PW6B95-D3(BJ)//ωB97X-D3(BJ) gives the reactant complex of the gas-phase ligand exchange NbCp(CO)4 + AlH3 → NbH(CO)4 + AlH2Cp (spin multiplicity 1) (remark: not checked against measurements) a H(298 K) − ΣH(free reactants, 298 K) of -38.0 kJ/mol. PW6B95-D3(BJ)//ωB97X-D3(BJ) predicts that the reactant complex of the gas-phase oxidative addition RhCp(CO) + HF → RhHCpF(CO) (spin multiplicity 1) (remark: not checked against measurements) has a H(298 K) − ΣH(free reactants, 298 K) of -29.8 kJ/mol. PBE0-D3(BJ)//ωB97X-D3(BJ) predicts that the pre-reaction complex of the gas-phase ligand exchange Zr(C2H5)F3 + Zn(C2H5)2 → Zr(C2H5)2F2 + Zn(C2H5)F (spin multiplicity 1) (remark: not checked against measurements) has a H(298 K) − ΣH(free reactants, 298 K) of -15.0 kJ/mol. PW6B95-D3(BJ)//ωB97X-D3(BJ) gives the product complex of the gas-phase protolysis Ru(C2H5)Cp(CO)2 + HBr → Ru(C2H5)Br(CO)2 + CpH (spin multiplicity 1) (remark: not checked against measurements) a H(298 K) − ΣH(free reactants, 298 K) of -0.1 kJ/mol.